DFT results

| Formula | Space group | Case | Functional | Remark | Result |
|---|---|---|---|---|---|
| monoclinic SrP3 | C2/m, monoclinic | - | r²SCAN | - | ΔE_f -0.78 eV per atom |
| tetragonal Sc4RuAg | P4/mmm, tetragonal | neutral antisite Ag on the Sc sublattice (next to 4 Ag and 9 Sc), 24-atom supercell, elemental reference states | optPBE-vdW | doubtful: it includes the strain energy of another functional's geometry | E_form -0.21 eV |
| tetragonal CrFe2GaC | P4/mmm, tetragonal | neutral missing Cr atom, 30-atom supercell, elemental reference states | r2SCAN+rVV10 | - | E_form 1.25 eV |
| hexagonal Mg3Rh2NiIn3 | P-62m, hexagonal | (10-10) surface, 13.1 Å thick layer | HSE06 | - | computed electronic band gap 0.00 eV |
| trigonal Fe5Si | P-3m1, trigonal | (11-20) surface, 3.9 Å thick layer | HSE12s | - | magnetic moment per atom 2.55 Bohr magnetons per atom |
| triclinic Fe10O11 | P-1, triclinic | Co dopant on a Fe site (site 3 of 5), on 1 of 20 sublattice sites | LDA | not the ground state; doubtful: it includes the strain energy of another functional's geometry | energy of substitution 0.72 eV |
| rock-salt GaN | Fm-3m | Cr substituting for Ga, 1 in 27 | PBEsol | - | energy of substitution -0.50 eV |
| Zr2TiTe6 | C2/m | sheet, 1 layer | HSE06+D3(BJ) | - | electron work function 4.84 eV |